DFT results

Si(111), with one H on each top Si atom, then modified (H replaced by Br: 0.9 per nm²), recoil ejection of SiBr from the surface, kick along the outward normal to the group SiBr as a whole, which has 3 Si-Si bonds to the surface and whose Si lies 2.26 Å below the highest atom, 1.15 nm² cell at 0 K, one trajectory after a recoil of 18.78 eV; r²SCAN molecular dynamics; magnetisation integrated within the SiBr group's atomic spheres at t = 73.42 fs 0.18 μB; magnetisation integrated within the SiBr group's atomic spheres at t = 87.69 fs 0.16 μB; magnetisation integrated within the SiBr group's atomic spheres at t = 100.46 fs 0.16 μB